Task: estimate the r2SCAN result for Ba9Nb2(N3)N9 in P-1.
Answer: electron mass (at 17° from the normal to the bc plane) 3.1 m_e, electron mass (at 18° from [1−11]) 6.9 m_e and electron mass (at 17° from b) 9.7 m_e

Q: What does r2SCAN give for YAu6Al in C2/m?
A: The colour CIELAB (L*) is 85, the colour CIELAB (a*) is -1, the colour CIELAB (b*) is 7 and the colour CIELAB (C*) is 7.

Task: estimate the r2SCAN result for CaPdPtGa2 in I-4m2.
Answer: plasma frequency 4.68 eV, rms Fermi velocity 5.70 ×10⁵ m/s, resistivity times mean free path 14.4 ×10⁻¹⁶ Ω m², lowest plasma frequency 4.42 eV, highest plasma frequency 5.15 eV and resistivity times mean free path along best axis 14.0 ×10⁻¹⁶ Ω m²

Q: What does r²SCAN+rVV10 give for La4Te3 in I-43d?
A: The states at the Fermi level is 0.33 per eV per atom.

Q: What does r2SCAN give for MnPt4Zn3 in I4/mmm?
A: The volume is 14 Å³/atom.

Task: estimate the r2SCAN result for ZrNi4Al in F-43m.
Answer: permittivity at 633 nm (ε1) -3.1 and permittivity at 633 nm (ε2) 17

Task: estimate the r²SCAN+U result for RbCeBr3 in Pnma.
Answer: calculated least direct gap 0.52 eV

Q: What does r²SCAN+rVV10 give for SrZrTe4 in Cmcm?
A: The absorption of a small sphere in water (400 to 700 nm) is 18 μm²/μm³ and the absorption of a small sphere in water (700 to 1350 nm) is 4.9 μm²/μm³.